First-principles data

## Nb2Co8NiAl (space group P3m1, no. 156)
DFT (r2SCAN) results
magnetization M: 0.94 μB/atom